Task: estimate the ωB97X-D3(BJ) result for gaseous TaCl5(thf) (name: pentachloro(tetrahydrofuran)tantalum).
Answer: maximum Cl-Ta-O angle 180 degrees

Q: What does HSE06 on r2SCAN geometries give for a Ga atom (bonded to 5 O; 3.60 Å from the defect) at an O vacancy holding one H (charge -1; as H on metal; the missing O was bonded to 2 In and 2 Zn; nearest metals Zn at 1.6 Å, Zn at 2.2 Å, In at 2.3 Å, In at 2.6 Å and Zn at 3.1 Å) in amorphous InGaZnO4 (remark: such values missed their lab check; a learned potential made the glass; it may ionize in a larger cell; metals trap two of the electrons, and in HSE06 such forms are almost never as stable as charge +1; includes a lasting rearrangement of the glass)?
A: The gallium-71 quadrupolar coupling C_Q is 14.5 MHz.

Task: estimate the transition-state theory on HSE06-D3(BJ)//r2SCAN+rVV10 result for the etch step (*O)3Si(OH) + HCl(g) → (*O)3SiCl + H2O(g) (HCl replacing OH) on α-quartz SiO2(10-10) with 7.6 vicinal silanols per nm² (1.31 nm² cell) (remark: r2SCAN+rVV10 missed its lab check on barriers).
Answer: decadic logarithm of the barrier-crossing frequency per vacant site in s⁻¹ from the gas at 1 Torr and 25 °C -17.0, decadic logarithm of the barrier-crossing frequency per vacant site in s⁻¹ from the gas at 1 Torr and 250 °C -8.9, decadic logarithm of the barrier-crossing frequency per vacant site in s⁻¹ from the gas at 1 Torr and 600 °C -4.5, log₁₀[k(25 °C)/s⁻¹] for reaction from the adsorbed complex -13.4, log₁₀[k(250 °C)/s⁻¹] for reaction from the adsorbed complex -2.5 and log₁₀[k(600 °C)/s⁻¹] for reaction from the adsorbed complex 3.2

Task: estimate the r2SCAN meta-GGA result for Re on Rh's site in Rh [Fm-3m].
Answer: relaxation volume in a 216-site supercell 0.7 Å³, minimum interatomic distance between the defect atom and Rh 2.66 Å and net atomic charge of the Re defect atom from Bader analysis 0.66 e

Q: What does HSE06-D3(BJ)//r2SCAN+rVV10 with a ωB97M-V cluster correction give for the etch step (*Si)SiBr3 → *SiBr + SiBr2(g) (SiBr2 leaving; once the site has reacted with 2 HBr) on Si(100)-(2×1), with one Br on each dimer atom (1.18 nm² cell) (remark: r2SCAN+rVV10 missed its lab check on barriers; includes the strain of a crowded layer)?
A: The barrier height is 1.37 eV and the reverse barrier from the adsorbed products is 1.34 eV.

Q: What does r2SCAN+rVV10 give for NO on the bare copper (111) surface (coverage 1.14 per nm², intact)?
A: The Bader net charge on the adsorbed molecule or its fragments is -0.57 e, the change in work function on adsorption (ΔΦ) is 0.18 eV and the modulus of the adsorbate's Hirshfeld-projected spin magnetic moment is 0.58 μB.

Q: What does HSE06 hybrid DFT give for interstitial B in 4H-SiC [P63mc] (4H polytype, charge 0, spin 1/2, about Cs symmetry, nucleus: Si with 4 C at 1.86 to 1.90 Å, 4.38 Å from the atom with the most spin, mean of 2 alike) (remark: this charge is never the stable one; rough, as it's sensitive to the k-mesh; the isotropic part lacks core polarization)?
A: The isotropic HFCC of ²⁹Si is -12.6 MHz and the ²⁹Si anisotropic hyperfine parameter b (with A∥ = a + 2b) is -1.00 MHz.

Q: What does harmonic transition-state theory on r2SCAN+rVV10//rev-vdW-DF2 give for CCHCHCHCHC* + O* → CCHCHCCHC* + OH* on Ru(0001) (remark: the same calculation in rev-vdW-DF2 missed its lab check on barriers)?
A: The log10(kf/s⁻¹) at 200 °C, per site at unit coverages is -3.8, the log10(kf/s⁻¹) at 300 °C, per site at unit coverages is -0.7, the log10(kf/s⁻¹) at 400 °C, per site at unit coverages is 1.5 and the common logarithm of the rate constant of the back reaction in s⁻¹ per site, at 300 °C and unit coverages is 2.5.

Task: estimate the r2SCAN meta-GGA result for the (N_O–C_O) defect complex in monoclinic HfO2 (in its lowest form at each charge) (remark: not checked against measurements).
Answer: relaxation volume in charge state +2 with the Fermi level at the valence band maximum 1.6 Å³ and relaxation volume ΔV_rel of the +2 charge state, Fermi energy at the conduction band edge 3.4 Å³

Task: estimate the ωB97M-V//r2SCAN+rVV10 result for the reaction N-H* + Hf(NMe2)4 → N-Hf(NMe2)3* + HNMe2 (Hf(NMe2)4 = tetrakis(dimethylamido)hafnium) at a full inhibitor layer of 1,2,4-triazole (bound by triazole + NH2* → C2H2N3* + NH3; 3.4 per nm²), less one molecule per cell, on amorphous Si3N4 with surface densities of 4.3 NH2 and 4.3 NH per nm² (1.16 nm² cell) (remark: not checked against measurements; its edge-sharing tetrahedra may be unusually reactive; one patch of a glass that a learned potential made; the slab has a lower form).
Answer: transition-state level, with the zero of energy at the separated reactants -0.23 eV, activation energy from the adsorbed state 1.35 eV, TS energy on the inhibited surface relative to that on the uninhibited surface, each at its best site 0.76 eV, ΔE_rxn (separated reactants → adsorbed products) -0.47 eV and ΔE, separated reactants → separated products -0.64 eV

Task: estimate the HSE06 (relaxed in HSE06) result for a-Ga-Zn-O (Ga:Zn = 5:1) containing an H_i defect (174-atom sample no. 7, Fermi level at the conduction band minimum, against ½H2) (remark: a learned potential made the glass; the activation energy is too high, to judge by measurements).
Answer: formation plus migration energy for long-range diffusion, from the lowest-energy site, charge state +1 1.12 eV

Task: estimate the PBEsol on r2SCAN+rVV10 geometries result for a (110)-oriented SrTiO3/LaScO3 perovskite superlattice (1 and 1 cation planes in turn, stress-free, space group P21, pseudocubic axes a ≤ b) (remark: not checked against measurements).
Answer: mean Z*aa(Sc) 4.52 e, average Born dynamical charge of Sc along b 4.88 e, ⟨Z*cc⟩ of Sc 4.25 e, mean Z*aa(Ti) 5.66 e, average Born dynamical charge of Ti along b 5.87 e and ⟨Z*cc⟩ of Ti 5.79 e